Computed values

Calculations on the (100) surface of LaHS2 in P21/m (15.6 Å film) with GAM yield an IP of 5.78 eV. With DFT-r2SCAN, we obtain for Sr_{i}^0 in tetragonal Al7AuSr2 in P4mm, no. 99 (40 atoms/cell) a largest displacement magnitude among host-lattice atoms of 1.465 angstrom. With DFT-r2SCAN, we obtain for a (110) film of Ti3W2Zn (about 9 Å thick, with V for the outermost Ti) (remark: doubtful) a vacuum work function of 4.73 eV. Calculations on rhombohedral Ni2CoRu(10-10) surface in R-3m, no. 166 (thickness t = 6.6 Å) with DFT-r2SCAN yield a net magnetization of 0.98 Bohr magnetons per atom. With MVS, we obtain for monoclinic Ca2SiO4(001) surface in C2/c, no. 15 (thickness t = 14.9 Å) an IP of 6.86 eV. With DFT-r2SCAN, we obtain for a (010) slab of NiSrF4 (≈7-Å-thick layer with the outermost F substituted by Cl, indices in the ordered crystal's lattice basis) an IP of 7.35 eV. With PBEsol+D3(BJ), we obtain for Ga_{Al}^0 (site 4 of 4) in orthorhombic ordered In0.125Ga0.25Al0.625N in Pmm2, no. 25 (vs. pure elements, 32 atoms/cell) (remark: doubtful: it includes the strain energy of another functional's geometry) a defect formation energy of 2.35 eV. Calculations on tetragonal Ga4RhLaSi2 in P4/mmm, no. 123 with DFT (LDA) yield a computed band gap of 0.00 eV. With DFT-HSE06, we obtain for tetragonal PtBaSi3(100) surface in I4mm, no. 107 (thickness t = 4.4 Å) (remark: doubtful: it includes the strain energy of another functional's geometry) a surface energy σ of 0.89 J m-2. With DFT-r2SCAN, we obtain for orthorhombic ZnZr2Si(010) surface in Amm2, no. 38 (thickness t = 7.6 Å) a surface energy σ of 2.20 J m-2. Calculations on Zn_{Pd} in orthorhombic PdHf in Cmcm, no. 63 (substituted fraction x = 1/12) with MACE-MPA-0 (machine-learned potential) yield a substitutional energy of 1.13 eV. Calculations on V_{Ag}^0 in cubic BiAg4Sb in F-43m, no. 216 (vs. pure elements, 24 atoms/cell) with DFT (LDA) (remark: doubtful: it includes the strain energy of another functional's geometry) yield a defect formation energy of 1.16 eV. Calculations on Cd_{Ag} in phi-In2Ag (substituted fraction x = 1/8) with HSEsol yield a density of states N(E) averaged over approximately E_F ± 0.4 eV of 0.327 states/eV per atom. With DFT-PBEsol, we obtain for orthorhombic NbTiSi4(110) surface in F222, no. 22 (thickness t = 8.3 Å) a surface energy σ of 2.66 J m-2. With DFT-r2SCAN, we obtain for alpha-PbO2-type SnO2 in Pbcn, no. 60 a formation energy of -1.89 eV per atom. Measurements on SnO2 (tetragonal, P42/mnm) find a formation enthalpy of -581 kJ/mol (293 K). With DFT-r2SCAN, we obtain for orthorhombic CuRb2Cl2Br2(001) surface in Cmce, no. 64 (thickness t = 10.7 Å) a net magnetization of 0.14 Bohr magnetons per atom. Calculations on trigonal Ti4CP2N in P-3m1, no. 164 with PET-OMAD-S (machine-learned potential) yield a c44 of 186.5 GPa, a Poisson's ratio (Hill) of 0.230, a polycrystalline longitudinal sound velocity of 8.671 km s⁻¹, a transverse wave speed c_T in a polycrystalline solid of 5.136 km s⁻¹ and a Debye temperature from elastic constants of 739.7 K. With DFT-r2SCAN, we obtain for MgZn2-type Ag2K(10-10) surface (thickness t = 9.9 Å) a mean distance to the closest neighbouring atom of 3.004 angstrom, an extent of the slab's atomic coordinates along the surface normal of 9.353 angstrom and a minimum atomic pair distance r_min of 2.747 angstrom. With r2SCAN+SOC, we obtain for Zn_{Y}^0 in trigonal ZnRhY in P31m, no. 157 (vs. pure elements, 27 atoms/cell) (remark: doubtful: it includes the strain energy of another functional's geometry) a defect formation energy of 1.90 eV. With PBEsol0, we obtain for triclinic Zn2HgSeTe2 in P1, no. 1 a computed width of the largest electronic gap close to E_F of 1.240 eV and a computed energy of the lowest unoccupied state relative to the highest occupied state of 1.240 eV. With SOGGA, we obtain for trigonal V5Nb(10-10) surface in P-3m1, no. 164 (thickness t = 7.4 Å) a density of states N(E) averaged over approximately E_F ± 0.2 eV of 1.623 states/eV per atom. Calculations on monoclinic Pd3CuSr4 in Pm, no. 6 with DFT-r2SCAN (remark: doubtful: it includes the strain energy of another functional's geometry) yield a formation energy of -0.43 eV per atom. Calculations on tetragonal CrTa4C4 in I4/m, no. 87 with DFT-r2SCAN yield a density of states N(E) averaged over approximately E_F ± 0.4 eV of 0.363 states/eV per atom. With DFT-HSE06, we obtain for Bi substituting for Sb in BaAgSbSe3 in P21/m (1 in 4) a computed width of the largest electronic gap close to E_F of 1.329 eV and a computed energy of the lowest unoccupied state relative to the highest occupied state of 1.329 eV.